Calculated properties

| crystal | space group | theory | remark | formation energy from the elements [eV/atom] | observed |
|---|---|---|---|---|---|
| Mg2HgZnS4 | P3m1 | r²SCAN | - | -1.1 | - |
| In-Pd-Cu compound InPd2Cu | Fm-3m, #225 | RPA@r²SCAN | - | -0.5 | - |
| Mg3Zn2SeTe4 | R3m | r²SCAN | - | -0.9 | - |
| strontium iodide (SrI2) | R-3m, #166 | rev-vdW-DF2 | - | -2.0 | SrI2 (Pbca): formation enthalpy -566.7 kJ/mol, or -1.958 eV/atom (298 K) |
| Ti3MoSi2 | P4/mmm | r²SCAN | - | -0.5 | - |
| Cs2RbCl3 | P-3m1 | AM05 | doubtful: it includes the strain energy of another functional's geometry | -1.9 | - |
| barium aluminum bismuth oxide (Ba2AlBiO6) | Fm-3m, #225 | r²SCAN | - | -2.4 | - |
| indium bismuth telluride (InBiTe2) | R-3m, #166 | GAM | - | -0.2 | - |
| Nb-Rh-Ni compound NbRhNi4 | F-43m, #216 | GGA-PBEsol | - | -0.3 | - |
| Sc-Au-Cu compound Sc4AuCu3 | P4/mmm, #123 | r²SCAN | - | -0.4 | - |
| Rb2TaNbO6 | R3m | GGA-PBEsol | - | -2.6 | - |
| Rh-Ni compound Rh5Ni | P4/mmm, #123 | r²SCAN | - | 0.0 | - |